Simulation summary

- Cd3Ag2P10 (R3m, #160), v_Cd center: HSE06 (remark: further charges may be stable) transition level (0/2-) above E_v 0.94 eV, transition level (0/2-) below E_c 0.59 eV
- Sn2PtFeTa2 (I-42d, #122), Ga_Sn center, at the allowed chemical potentials that minimize its formation energy: r²SCAN with HSE06 band edges E_f(q = 0, E_F = E_VBM) 1.25 eV, E_f(q = -1, E_F = E_VBM) 1.26 eV